Computed values

- α-cristobalite SiO2(101) with 4.9 F per nm², further modified by adding HF (0.6 per nm²), recoil ejection of H from the surface, primary knock-on atom H in the topmost position, 1 H–O bond to the slab, directed along the normal toward vacuum, 1.63 nm² cell, 0 K: PBEsol on r2SCAN geometries (remark: not checked against measurements) E_removal (neutral H to infinite separation, unrelaxed) 5.87 eV
- fluorinated monoclinic HfO2(-111), with 18.3 F per nm², then modified (O replaced by 2 F: 2.3 per nm²), recoil ejection of HfF from the surface, kick along the outward normal to the group HfF as a whole, which has 4 Hf-F and 1 Hf-O bonds to the surface and whose Hf lies 2.01 Å below the highest atom, 1.31 nm² cell at 0 K: HSE06 on r2SCAN geometries (remark: not checked against measurements) energy to remove a neutral HfF fragment to infinity without any relaxation 21.14 eV
- Si(100)-(2×1) with one OH–H pair on every dimer, OH all on the same side of the row, recoil ejection of H from the surface, 1.18 nm² slab at 0 K, H launched along the outward normal from 0.64 Å below the top atom, 1 bond to substrate Si: PBEsol on r2SCAN geometries (remark: the same calculation in r2SCAN missed its lab check on differences between elements' cohesive energies) E_removal (neutral H to infinite separation, unrelaxed) 3.49 eV
- initially clean Al(100) with 12.6 F atoms added per nm², recoil ejection of F from the surface, topmost F, bonded to 2 Al atoms of the slab, initial velocity along the outward normal, 1.27 nm² supercell, T = 0 K: RPBE on r2SCAN geometries (remark: the same calculation in r2SCAN missed its lab check on differences between elements' cohesive energies) E_removal (neutral F to infinite separation, unrelaxed) 7.35 eV
- surface obtained by adding 4.7 HF units per nm² to clean Ge(100) with p(2×2) dimer buckling, recoil ejection of F from the surface, primary knock-on atom F in the topmost position, 1 F–Ge bond to the slab, directed along the normal toward vacuum, 1.28 nm² cell, 0 K: r2SCAN+rVV10 on r2SCAN geometries (remark: the same calculation in r2SCAN missed its lab check on differences between elements' cohesive energies) E_removal (neutral F to infinite separation, unrelaxed) 5.23 eV
- initially bare TiN(100) surface with N replaced by 3 F (2.8 per nm²), recoil ejection of Ti from the surface, outward normal recoil of Ti (1 Ti-N, 4 Ti-F surface bonds, depth 0.20 Å below the top atom), cell area 0.71 nm², 0 K: r2SCAN+rVV10 on r2SCAN geometries (remark: not checked against measurements; the free atom's calculated spin isn't the real one's) E_removal (neutral Ti to infinite separation, unrelaxed) 10.94 eV
- initially clean Mo(110) with 4.8 Cl atoms added per nm², recoil ejection of MoCl2 from the surface, kick along the outward normal to the group MoCl2 as a whole with ligands that it shared with its neighbours, which has 10 Mo-Mo and 4 Cl-Mo bonds to the surface and whose Mo lies 1.82 Å below the highest atom, 0.84 nm² cell at 0 K: r²SCAN (remark: this method missed its lab check on differences between elements' cohesive energies) energy to remove a neutral MoCl2 fragment to infinity without any relaxation 10.20 eV
- Si0.5Ge0.5(100)-(2×1):H surface with one H bonded to each dimer atom, recoil ejection of GeH from the surface, kick 50° from the outward normal at a random open azimuth to the group GeH as a whole, which has 2 Ge-Ge and 1 Ge-Si bonds to the surface and whose Ge lies 1.45 Å below the highest atom, 1.22 nm² cell at 0 K: r²SCAN (remark: not checked against measurements) energy to remove a neutral GeH fragment to infinity without any relaxation 6.03 eV